DFT results

According to HSE06, C dangling-bond defect with three C back-bonds near the SiO2/diamond(111) interface (0.7 Å into the diamond from interface 1, total charge +1, reaction: C-H + H on an anion → bare C + H2) (remark: one path at one site in one model; not checked against measurements) has an energy of the initial state relative to the neutral dangling bond alone, H2 in the gas and a hole at the valence edge of diamond of -2.98 eV, an energy of the transition state relative to the neutral dangling bond alone, H2 in the gas and a hole at the valence edge of diamond of 0.34 eV and an energy of the final state relative to the neutral dangling bond alone, H2 in the gas and a hole at the valence edge of diamond of 0.01 eV.